Computed values

| crystal | symmetry | method | static refractive index n(0) | high-frequency dielectric constant | refractive index at 589 nm | Δn (long-wavelength limit) | birefringence at 589 nm | photon energy at which the direct absorption coefficient reaches 1 μm⁻¹ [eV] |
|---|---|---|---|---|---|---|---|---|
| MnPt₃Se₈ | R3̄m, rhombohedral | r²SCAN+rVV10 shifted to the HSE06 gap | 3.95 | 15.6 | 4.32 | 0.634 | 1.263 | 0.93 |